Computed values

Task: estimate the r²SCAN result for hexagonal YbZnSn in P6_3mc.
Answer: 5d-projected electron count per Yb site in the occupied bands 2.1, barycentre of the filled part of the Yb 5d band referenced to the Fermi energy -3.72 eV, 4f-projected electron count per Yb site in the occupied bands 13.8, barycentre of the filled part of the Yb 4f band referenced to the Fermi energy -0.31 eV, 3d-projected electron count per Zn site in the occupied bands 9.9 and barycentre of the filled part of the Zn 3d band referenced to the Fermi energy -7.91 eV